crystal & symmetry & case & method & result \\
\hline
K$_2$SbBr$_5$ & C2 & - & DFT-PBEsol & a-axis length 13.96 Å; b-axis lattice constant 6.042 Å; lattice parameter c 9.272 Å; mass density 3.005 g cm⁻³; mean nearest-neighbour distance 2.843 Å; lattice angle β of the conventional cell 122.1 deg \\
Au$_4$Ag$_2$Li$_2$Cd & C2/m & - & r2SCAN+D4+SOC & average DOS within approximately ±0.4 eV of the Fermi level 0.256 states/eV per atom \\
Sc3Zr & P4/mmm & (110) surface, 9.0 Å film & vdW-DF2 & average DOS within approximately ±0.2 eV of the Fermi level 2.005 states/eV per atom \\
HfTa$_2$Nb$_2$C$_5$ & C2/m & nitrogen-for-carbon substitution (N$_{\mathrm{C}}$) (next to 1 Hf, 2 Nb and 3 Ta), 1/15 substitution & r2SCAN+SOC & average DOS within approximately ±0.4 eV of the Fermi level 0.295 states/eV per atom \\
(010) TiNiAl$_6$ surface & C2/m & d$_{slab}$ = 9.8 Å & PET-OMat-S (machine-learned potential) & specific surface energy 1.2 J/m² \\
BSeS & P-1 & - & HSE06+D3 & mean atomic volume 25 Å³ per atom \\
(11-20) Ga$_5$NP$_3$As surface & R3m & d$_{slab}$ = 3.8 Å & DFT-PBEsol & specific surface energy 0.5 J/m² \\
Ni$_2$SnSb & Pbcm & - & DFT-PBEsol & formation energy from the elements -0.3 eV per atom \\